DFT results

amorphous SiO2 surface with 4.1 OH groups per nm², band of the antisymmetric Si-O stretch of O bonded to two Si (one mode per cell) at the reacting site after the step O-H* + SiH2I2 → O-SiH2I* + HI, A_cell = 1.5 nm²; rev-vdW-DF2 (remark: one small patch, and a learned potential made the glass; the product may have lower forms); bond length averaged over the stretching bonds: 1.631 Å
otherwise H-terminated Si(111), band of the antisymmetric Si-H stretch of SiH3 bonded to Si (2 modes per cell) at the reacting site after the step SiH4(g) → SiH3* + H* (at two neighbouring top atoms (bare Si and bare Si)), A_cell = 1.2 nm²; rev-vdW-DF2 (remark: the product may have lower forms); bond length averaged over the stretching bonds: 1.497 Å
hydroxylated MgO(111), with 13.1 bridging OH per nm², band of the symmetric C-H stretch of CH3 bonded to Si (3 modes per cell) at the reacting site after the step O-H* + SiMe3(NMe2) → O-SiMe3* + HNMe2, 0.9 nm² cell; rev-vdW-DF2 (remark: the product may have lower forms); bond length averaged over the stretching bonds: 1.104 Å
H-covered 3C-SiC(001)-2×1, band of the Si-H stretch of SiH bonded to two C and Si (2 modes per cell) at the reacting site before the step CH3(g) + H* → CH4(g) (at a surface Si atom), A_cell = 1.5 nm²; PBEsol; bond length averaged over the stretching bonds: 1.500 Å